Simulation summary

According to r²SCAN+rVV10, MoSeS (P-3m1) has a 4d orbital population per Mo atom (occupied states) of 5.2, a molybdenum 4d band centre (filled states only, valence band top at zero) of -3.49 eV, a 4p orbital population per Se atom (occupied states) of 4.2, a selenium 4p band centre (filled states only, valence band top at zero) of -3.88 eV, a 3p orbital population per S atom (occupied states) of 4.3 and a sulfur 3p band centre (filled states only, valence band top at zero) of -3.92 eV.
At the r2SCAN level, Zr2MoGe6 (C222) shows a 4p orbital population per Ge atom (occupied states) of 2.6 and a barycentre of the filled part of the Ge 4p band referenced to the Fermi energy of -3.58 eV.
According to r2SCAN, AgPbSbS3 (P21/c) has a 4d orbital population per Ag atom (occupied states) of 9.8, a silver 4d band centre (filled states only, valence band top at zero) of -2.98 eV, a 6s orbital population per Pb atom (occupied states) of 1.9, a lead 6s band centre (filled states only, valence band top at zero) of -7.28 eV, a 6p orbital population per Pb atom (occupied states) of 1.5 and a 5s orbital population per Sb atom (occupied states) of 1.8.
According to r2SCAN, tetragonal Nb$_{2}$CrMn (P4/mmm) has a 4d orbital population per Nb atom (occupied states) of 4.3, a barycentre of the filled part of the Nb 4d band referenced to the Fermi energy of -2.36 eV, a 3d orbital population per Cr atom (occupied states) of 5.2, a barycentre of the filled part of the Cr 3d band referenced to the Fermi energy of -1.60 eV, a 3d orbital population per Mn atom (occupied states) of 5.9 and a barycentre of the filled part of the Mn 3d band referenced to the Fermi energy of -1.67 eV.
According to r2SCAN, hexagonal Ta$_{4}$CuGaC$_{2}$ (P-6m2) has a 4p orbital population per Ga atom (occupied states) of 2.2, a barycentre of the filled part of the Ga 4p band referenced to the Fermi energy of -3.65 eV, a 2p orbital population per C atom (occupied states) of 3.3 and a barycentre of the filled part of the C 2p band referenced to the Fermi energy of -5.34 eV.
At the r²SCAN+rVV10 level, monoclinic Ca$_{3}$AsP (C2/c) shows a 4s orbital population per As atom (occupied states) of 1.8, an arsenic 4s band centre (filled states only, valence band top at zero) of -9.19 eV, a 4p orbital population per As atom (occupied states) of 5.0, an arsenic 4p band centre (filled states only, valence band top at zero) of -1.05 eV, a 3p orbital population per P atom (occupied states) of 5.0 and a phosphorus 3p band centre (filled states only, valence band top at zero) of -1.14 eV.
According to r2SCAN, Zr₃Ir₂PdZnGa₂ (Amm2, orthorhombic) has a 3d orbital population per Zn atom (occupied states) of 9.9, a barycentre of the filled part of the Zn 3d band referenced to the Fermi energy of -7.16 eV, a 4s orbital population per Ga atom (occupied states) of 1.2, a barycentre of the filled part of the Ga 4s band referenced to the Fermi energy of -6.96 eV, a 4p orbital population per Ga atom (occupied states) of 2.4 and a barycentre of the filled part of the Ga 4p band referenced to the Fermi energy of -3.06 eV.
According to r²SCAN+U, orthorhombic ordered Cu$_{2}$Br$_{0.5}$Cl$_{2.5}$ (Pmmn) has a 3d orbital population per Cu atom (occupied states) of 9.6, a copper 3d band centre (filled states only, valence band top at zero) of -2.89 eV, a 4p orbital population per Br atom (occupied states) of 5.5, a bromine 4p band centre (filled states only, valence band top at zero) of -2.73 eV, a 3p orbital population per Cl atom (occupied states) of 5.5 and a chlorine 3p band centre (filled states only, valence band top at zero) of -3.57 eV.
According to r²SCAN+U, monoclinic TlUCl$_{6}$ (C2/m) has a 6s orbital population per Tl atom (occupied states) of 2.0, a thallium 6s band centre (filled states only, valence band top at zero) of -2.80 eV, a 6p orbital population per Tl atom (occupied states) of 0.6, a 6d orbital population per U atom (occupied states) of 2.5, a 5f orbital population per U atom (occupied states) of 2.6 and a uranium 5f band centre (filled states only, valence band top at zero) of -0.70 eV.
At the r2SCAN level, NbCoIrZn (F-43m) shows a 4d orbital population per Nb atom (occupied states) of 4.4, a barycentre of the filled part of the Nb 4d band referenced to the Fermi energy of -3.27 eV, a 3d orbital population per Co atom (occupied states) of 7.8, a barycentre of the filled part of the Co 3d band referenced to the Fermi energy of -2.36 eV, a 5d orbital population per Ir atom (occupied states) of 8.1 and a barycentre of the filled part of the Ir 5d band referenced to the Fermi energy of -3.44 eV.
At the r2SCAN level, tetragonal Sc$_{4}$TiIn$_{3}$ (I4/mmm) shows a 3d orbital population per Sc atom (occupied states) of 1.9, a barycentre of the filled part of the Sc 3d band referenced to the Fermi energy of -1.46 eV, a 3d orbital population per Ti atom (occupied states) of 2.9, a barycentre of the filled part of the Ti 3d band referenced to the Fermi energy of -1.15 eV, a 5s orbital population per In atom (occupied states) of 1.2 and a barycentre of the filled part of the In 5s band referenced to the Fermi energy of -5.99 eV.
According to r²SCAN+rVV10, monoclinic Rb$_{3}$CeY$_{2}$S$_{6}$ (C2/m) has a 4p orbital population per Rb atom (occupied states) of 6.0, a rubidium 4p band centre (filled states only, valence band top at zero) of -11.95 eV, a 5d orbital population per Ce atom (occupied states) of 1.7, a 4f orbital population per Ce atom (occupied states) of 1.2, a cerium 4f band centre (filled states only, valence band top at zero) of -0.30 eV and a 4d orbital population per Y atom (occupied states) of 1.7.
According to r²SCAN+rVV10, Cs2Rb3KH6 (C2/m) has a 1s orbital population per H atom (occupied states) of 1.6 and a hydrogen 1s band centre (filled states only, valence band top at zero) of -0.59 eV.
At the r2SCAN level, monoclinic Pt$_{2}$Zn (P2/m) shows a 5d orbital population per Pt atom (occupied states) of 9.1, a barycentre of the filled part of the Pt 5d band referenced to the Fermi energy of -3.26 eV, a 3d orbital population per Zn atom (occupied states) of 10 and a barycentre of the filled part of the Zn 3d band referenced to the Fermi energy of -7.24 eV.
According to r²SCAN+U, Sc2GaVO6 (R3) has a 3d orbital population per Sc atom (occupied states) of 1.2, a scandium 3d band centre (filled states only, valence band top at zero) of -4.36 eV, a 4s orbital population per Ga atom (occupied states) of 0.5, a gallium 4s band centre (filled states only, valence band top at zero) of -7.44 eV, a 4p orbital population per Ga atom (occupied states) of 0.7 and a gallium 4p band centre (filled states only, valence band top at zero) of -5.42 eV.
At the r2SCAN level, tetragonal YZrAu$_{4}$Zn$_{2}$ (P4/mmm) shows a 4d orbital population per Y atom (occupied states) of 2.5, a barycentre of the filled part of the Y 4d band referenced to the Fermi energy of -2.92 eV, a 4d orbital population per Zr atom (occupied states) of 3.4, a barycentre of the filled part of the Zr 4d band referenced to the Fermi energy of -2.78 eV, a 5d orbital population per Au atom (occupied states) of 9.6 and a barycentre of the filled part of the Au 5d band referenced to the Fermi energy of -5.03 eV.
According to r²SCAN+rVV10, Ag₃IrCl₇ (Cm) has a 4d orbital population per Ag atom (occupied states) of 9.8, a barycentre of the filled part of the Ag 4d band referenced to the Fermi energy of -2.45 eV, a 5d orbital population per Ir atom (occupied states) of 7.3, a barycentre of the filled part of the Ir 5d band referenced to the Fermi energy of -2.66 eV, a 3p orbital population per Cl atom (occupied states) of 5.4 and a barycentre of the filled part of the Cl 3p band referenced to the Fermi energy of -3.16 eV.
At the r2SCAN level, monoclinic MnTi$_{6}$S$_{12}$ (C2/m) shows a 3d orbital population per Mn atom (occupied states) of 5.3, a barycentre of the filled part of the Mn 3d band referenced to the Fermi energy of -3.57 eV, a 3d orbital population per Ti atom (occupied states) of 2.7, a barycentre of the filled part of the Ti 3d band referenced to the Fermi energy of -3.58 eV, a 3p orbital population per S atom (occupied states) of 4.6 and a barycentre of the filled part of the S 3p band referenced to the Fermi energy of -3.65 eV.
According to r2SCAN, tetragonal Sc$_{4}$Zr$_{5}$ (I4/mmm) has a 3d orbital population per Sc atom (occupied states) of 1.8, a barycentre of the filled part of the Sc 3d band referenced to the Fermi energy of -1.06 eV, a 4d orbital population per Zr atom (occupied states) of 3.2 and a barycentre of the filled part of the Zr 4d band referenced to the Fermi energy of -1.18 eV.
At the r²SCAN+rVV10 level, Rb3La2NpSe6 (C2/m) shows a 5f orbital population per Np atom (occupied states) of 4.2, a neptunium 5f band centre (filled states only, valence band top at zero) of -0.33 eV, a 4p orbital population per Se atom (occupied states) of 4.8 and a selenium 4p band centre (filled states only, valence band top at zero) of -2.29 eV.
According to r2SCAN, monoclinic LuBiO$_{4}$ (P2$_{1}$/c) has a 5d orbital population per Lu atom (occupied states) of 1.1, a lutetium 5d band centre (filled states only, valence band top at zero) of -2.40 eV, a 4f orbital population per Lu atom (occupied states) of 14, a lutetium 4f band centre (filled states only, valence band top at zero) of -1.55 eV, a 6s orbital population per Bi atom (occupied states) of 1.0 and a bismuth 6s band centre (filled states only, valence band top at zero) of -8.70 eV.
According to r²SCAN+rVV10, triclinic C$_{12}$H$_{11}$CdCl$_{2}$N$_{5}$O$_{3}$ (P-1) has a 2p orbital population per N atom (occupied states) of 3.0, a nitrogen 2p band centre (filled states only, valence band top at zero) of -5.51 eV, a 1s orbital population per H atom (occupied states) of 0.7, a hydrogen 1s band centre (filled states only, valence band top at zero) of -6.12 eV, a 3p orbital population per Cl atom (occupied states) of 5.7 and a chlorine 3p band centre (filled states only, valence band top at zero) of -1.82 eV.
At the r2SCAN level, tetragonal RhAl$_{8}$ (I4/mmm) shows a 4d orbital population per Rh atom (occupied states) of 8.4, a barycentre of the filled part of the Rh 4d band referenced to the Fermi energy of -3.23 eV, a 3p orbital population per Al atom (occupied states) of 2.1 and a barycentre of the filled part of the Al 3p band referenced to the Fermi energy of -4.54 eV.
At the r2SCAN level, orthorhombic Ti$_{2}$Nb$_{5}$Ru (Pbam) shows a 3d orbital population per Ti atom (occupied states) of 2.8, a barycentre of the filled part of the Ti 3d band referenced to the Fermi energy of -1.52 eV, a 4d orbital population per Nb atom (occupied states) of 4.3, a barycentre of the filled part of the Nb 4d band referenced to the Fermi energy of -1.81 eV, a 4d orbital population per Ru atom (occupied states) of 7.3 and a barycentre of the filled part of the Ru 4d band referenced to the Fermi energy of -2.68 eV.
According to r²SCAN+U+rVV10, RbCrSnCl6 (P312) has a 4p orbital population per Rb atom (occupied states) of 6.0, a rubidium 4p band centre (filled states only, valence band top at zero) of -9.72 eV, a 3d orbital population per Cr atom (occupied states) of 4.4, a chromium 3d band centre (filled states only, valence band top at zero) of -2.96 eV, a 5s orbital population per Sn atom (occupied states) of 2.0 and a tin 5s band centre (filled states only, valence band top at zero) of -4.38 eV.
According to r2SCAN, trigonal Ra$_{3}$Ga$_{3}$NbSi$_{2}$O$_{14}$ (P321) has a 4s orbital population per Ga atom (occupied states) of 0.5, a gallium 4s band centre (filled states only, valence band top at zero) of -5.74 eV, a 4p orbital population per Ga atom (occupied states) of 0.8, a gallium 4p band centre (filled states only, valence band top at zero) of -3.44 eV, a 4d orbital population per Nb atom (occupied states) of 2.5 and a niobium 4d band centre (filled states only, valence band top at zero) of -3.14 eV.
According to r2SCAN, orthorhombic Y$_{2}$PtZn (Amm2) has a 4d orbital population per Y atom (occupied states) of 2.2, a barycentre of the filled part of the Y 4d band referenced to the Fermi energy of -2.09 eV, a 5d orbital population per Pt atom (occupied states) of 9.0, a barycentre of the filled part of the Pt 5d band referenced to the Fermi energy of -3.51 eV, a 3d orbital population per Zn atom (occupied states) of 9.9 and a barycentre of the filled part of the Zn 3d band referenced to the Fermi energy of -7.45 eV.
At the r2SCAN level, tetragonal Hf$_{2}$CuAu (P4mm) shows a 5d orbital population per Hf atom (occupied states) of 3.1, a barycentre of the filled part of the Hf 5d band referenced to the Fermi energy of -1.95 eV, a 3d orbital population per Cu atom (occupied states) of 9.7, a barycentre of the filled part of the Cu 3d band referenced to the Fermi energy of -3.25 eV, a 5d orbital population per Au atom (occupied states) of 9.5 and a barycentre of the filled part of the Au 5d band referenced to the Fermi energy of -5.49 eV.
According to r²SCAN+rVV10, Cs2NaGdI6 (Fm-3m) has a 5p orbital population per Cs atom (occupied states) of 6.0, a cesium 5p band centre (filled states only, valence band top at zero) of -7.52 eV, a 5d orbital population per Gd atom (occupied states) of 1.9, a 4f orbital population per Gd atom (occupied states) of 7.1, a gadolinium 4f band centre (filled states only, valence band top at zero) of -4.43 eV and a 5p orbital population per I atom (occupied states) of 5.5.
At the r2SCAN level, CdAlNpO6 (P-31c) shows a 5f orbital population per Np atom (occupied states) of 3.5, a neptunium 5f band centre (filled states only, valence band top at zero) of -2.16 eV, a 2p orbital population per O atom (occupied states) of 4.7 and an oxygen 2p band centre (filled states only, valence band top at zero) of -2.51 eV.
At the r2SCAN level, orthorhombic BaMg$_{6}$In$_{6}$ (Immm) shows a 5p orbital population per Ba atom (occupied states) of 6.0, a barycentre of the filled part of the Ba 5p band referenced to the Fermi energy of -13.80 eV, a 5s orbital population per In atom (occupied states) of 1.5, a barycentre of the filled part of the In 5s band referenced to the Fermi energy of -5.21 eV, a 5p orbital population per In atom (occupied states) of 2.7 and a barycentre of the filled part of the In 5p band referenced to the Fermi energy of -2.47 eV.
At the r2SCAN level, monoclinic PtCu$_{2}$Sn$_{8}$ (C2/m) shows a 5d orbital population per Pt atom (occupied states) of 9.0, a barycentre of the filled part of the Pt 5d band referenced to the Fermi energy of -3.99 eV, a 3d orbital population per Cu atom (occupied states) of 9.7, a barycentre of the filled part of the Cu 3d band referenced to the Fermi energy of -3.35 eV, a 5s orbital population per Sn atom (occupied states) of 1.5 and a barycentre of the filled part of the Sn 5s band referenced to the Fermi energy of -7.26 eV.